Computed values

Q: What does r2SCAN+D3(BJ) give for ordered In$_{0.875}$Ga$_{0.125}$Se in Cm?
A: The length of lattice vector a is 13.82 Å, the unit-cell edge length b is 7.978 Å, the unit-cell edge length c is 8.703 Å, the ρ is 5.403 g/cc, the mean NN distance is 2.594 Å and the conventional unit cell angle β is 105.4 deg.

Task: estimate the r2SCAN+D3(BJ) result for the (110) surface of Sc2InAlN4 in P4mm (8.9 Å film).
Answer: ionization potential 4.00 eV

Q: What does r²SCAN give for a mercury-on-gallium substitution (Hg$_{Ga}$) in Al$_3$Ga$_2$Sr$_2$Ba in P6$_3$/mmc (1 in 8) (remark: doubtful)?
A: The energy of substitution is 0.09 eV.

Q: What does r²SCAN give for a sulfur-on-phosphorus substitution (S$_{P}$) in MgBa$_2$P$_2$ in Ibam (1 in 12)?
A: The length of lattice vector a is 7.046 Å, the unit-cell edge length b is 13.10 Å, the unit-cell edge length c is 6.467 Å, the mean dopant-site bond length (CN = 2) is 2.619 Å and the volumetric strain based on volume per atom is -0.785 %.